Computed values

compound & system & method & remark & result \\
\hline
amorphous In-Ga-Zn oxide (In:Ga:Zn = 10:1:1) & In atom (bonded to 5 O at 2.03 to 2.20 Å), defect-free, quenched sample 4 & r²SCAN with semicore states & such values missed their lab check, which had only other elements; a learned potential made the glass & quadrupole coupling constant C_Q of ¹¹⁵In -213 MHz \\
underdense amorphous InGaZnO4 of density 5.24 g/cm³ & In atom (bonded to 5 O; 3.60 Å from the defect) at an O vacancy holding two H (charge +2; as one H on metal and a hydroxyl; the missing O was bonded to 2 Ga and 1 Zn; nearest metals Ga at 1.9 Å, Ga at 1.9 Å, Zn at 2.6 Å, In at 3.6 Å and Ga at 3.8 Å) & r2SCAN & such values missed their lab check, which had only other elements; a learned potential made the glass & quadrupole coupling constant C_Q of ¹¹⁵In 195 MHz; quadrupole asymmetry parameter η 0.78 \\